DFT results

| Formula | Space group | Functional | Remark | Bulk modulus (K) [GPa] |
|---|---|---|---|---|
| Ca3ZnO4 | P4/mmm | r²SCAN | - | 123 |
| V6O13 | C2/m | r2SCAN+U | In frozen waves, with the same functional and other k-points, the mode nearest to the one at 219i cm⁻¹ lies at 199i, so that frequency is doubtful | 175 |
| NH4La(SO4)2 | #11 | r²SCAN | - | 42 |
| pyrochlore-type Sc2Si2O7 | - | r²SCAN | - | 267 |
| antiperovskite La3AlC | - | r²SCAN | In frozen waves, with the same functional and other k-points, the mode nearest to the one at 261i cm⁻¹ lies at 249i, so that frequency is doubtful | 58 |
| Ta2B | #140 | r²SCAN | - | 260 |
| Ca11Si4O18S | #139 | r²SCAN | - | 109 |
| H5As3O10 | #2 | r2SCAN+rVV10 | - | 28 |
| TaMo2O6 | #102 | r2SCAN+U | - | 237 |
| TiTa3N4 | #221 | r²SCAN | - | 339 |
| ThAu2Ge2 | I4/mmm | r²SCAN | - | 118 |
| A15 Nb3Ge | #223 | r²SCAN | In frozen waves, with the same functional and other k-points, the mode nearest to the one at 26i cm⁻¹ lies at 5, so that frequency is doubtful; In frozen waves, with the same functional and other k-points, the mode nearest to the one at 108 cm⁻¹ lies at 121, so that frequency is doubtful | 181 |
| BaMo2(PO4)3 | R-3c | r2SCAN+U | In frozen waves, with the same functional and other k-points, the mode nearest to the one at 718i cm⁻¹ lies at 791i, so that frequency is doubtful; In frozen waves, with the same functional and other k-points, the mode nearest to the one at 571i cm⁻¹ lies at 523i, so that frequency is doubtful | 123 |
| RbRuF6 | #166 | r²SCAN | - | 19 |
| MnHf(SO4)3 | #161 | r2SCAN+U | - | 61 |
| ordered Sr0.75Ca0.25CuO2 | #47 | r²SCAN | In frozen waves, with the same functional and other k-points, the mode nearest to the one at 484 cm⁻¹ lies at 505, so that frequency is doubtful | 120 |